Computed values

ordered Mg₀.₅Cd₀.₅Te (No. 1), Hg on the Cd site (Hg(Cd)) (site 1 of 2), 1 in 8
functional: MACE-MPA-0 (machine-learned potential)
substitution energy: 0.6 eV